| Formula | Space group | Method | Result |
|---|---|---|---|
| titania-II | - | r²SCAN | self-trapped electron level depth 0.79 eV; EST (electron) 0.24 eV; Ti-centered electron polaron level depth 0.79 eV |
| AlTaO4 | Pbcn | r²SCAN | self-trapped electron level depth 0.91 eV; EST (electron) 0.25 eV |
| terbium orthotantalate (TbTaO4) | P2/c | r²SCAN | self-trapped electron level depth 1.33 eV; EST (electron) 0.48 eV |
| trirutile LiNbO6W | - | r²SCAN | self-trapped electron level depth 0.90 eV; EST (electron) 0.31 eV |
| double perovskite Ba2MoO6Zn | - | r²SCAN | self-trapped electron level depth 1.18 eV; EST (electron) 0.36 eV; self-trapping energy of a metal- or metalloid-centered electron polaron 0.36 eV |
| Y3GaO6 (yttrium gallium oxide) | Cmc21 | r²SCAN+rVV10 | self-trapped electron level depth 2.16 eV; EST (electron) 0.44 eV; self-trapping energy of a metal- or metalloid-centered electron polaron 0.44 eV |
| Mg3MoO6 (magnesium molybdenum oxide) | R3 | r²SCAN | self-trapped electron level depth 1.55 eV; EST (electron) 0.61 eV; self-trapping energy of a metal- or metalloid-centered electron polaron 0.61 eV |
| BiTaO4 | Pnna | r²SCAN | self-trapped electron level depth 1.53 eV; EST (electron) 0.37 eV |
| Sn2WO5 (tin tungsten oxide) | P21/c | r²SCAN+rVV10 | self-trapped electron level depth 1.02 eV; EST (electron) 0.32 eV; W-centered electron polaron level depth 1.02 eV |
| K4V2O7 | C2/m | r²SCAN | self-trapped electron level depth 2.03 eV; EST (electron) 0.81 eV |
| Lu2HgO4 | C2/m | r²SCAN | self-trapped electron level depth 1.26 eV; EST (electron) 0.39 eV; Lu-centered electron polaron level depth 0.00 eV |
| orthorhombic barium titanium oxide | - | r²SCAN | self-trapped electron level depth 0.89 eV; EST (electron) 0.13 eV; Ti-centered electron polaron level depth 0.89 eV |
| K2O6TeTi | R3 | r²SCAN | self-trapped electron level depth 1.13 eV; EST (electron) 0.32 eV; self-trapping energy of a metal- or metalloid-centered electron polaron 0.32 eV |
| Na2Sn(SeO4)2 | R-3m | r²SCAN | self-trapped electron level depth 3.55 eV; EST (electron) 1.70 eV |
| O4ScY | Cm | r²SCAN | self-trapped electron level depth 4.09 eV; EST (electron) 2.48 eV |
| O8SiZr3 | I-42m | r²SCAN | self-trapped electron level depth 1.38 eV; EST (electron) 0.57 eV; self-trapping energy of a metal- or metalloid-centered electron polaron 0.57 eV |